Simulation summary

ωB97X-D3(BJ) predicts that gaseous RhMeF⁻ (triplet, anion of: fluoro(methyl)rhodium) has a d(Rh–C) of 2.102 Å, a d(Rh–F) of 2.009 Å and a θ(C–Rh–F) of 180 °.
ωB97X-D3(BJ) predicts that an intermediate of the gas-phase ligand exchange Rh(MeCp)(chd) + AlH3 → RhH(chd) + AlH2(MeCp) (singlet, with both the old and the new bonds; chd: 1,3-cyclohexadiene) has a length of the Rh–C bond that is cleaved in the reaction of 2.51 Å, a Mayer bond order of the Rh–C bond broken in the reaction of 0.50, a length of the Al–H bond that is cleaved in the reaction of 1.79 Å, a Mayer bond order of the Al–H bond broken in the reaction of 0.51, a Rh-H bond distance (bond that forms during the reaction) of 1.72 Å and a Rh-H MBO (bond formed on reaction) of 0.43.
ωB97X-D3(BJ) predicts that gaseous RhMeCl2 (name: dichloro(methyl)rhodium) (remark: a ground state's spin is unsure) has a d(Rh–C) of 2.007 Å, a Rh(center)–Cl(ligand) distance of 2.209 Å, a min ∠C-Rh-Cl of 95 °, a widest C–Rh–Cl angle of 98 ° and a Cl-Rh-Cl bond angle of 167 °.
ωB97X-D3(BJ) gives the transition state of the gas-phase silylation Rh(CH2CHCHCH2)Cp + SiH4 → Rh(CH2CHCHCH2)(SiH3) + CpH (on the singlet potential energy surface) a r(Rh–C) for the bond being broken of 2.13 Å, a Rh-C Mayer bond order (breaking bond) of 1.04, a r(H–Si) for the bond being broken of 2.26 Å, a H-Si Mayer bond order (breaking bond) of 0.14, an interatomic distance R(Rh-Si) of the incipient bond of 2.32 Å and a Mayer bond order of the forming Rh-Si bond of 0.84.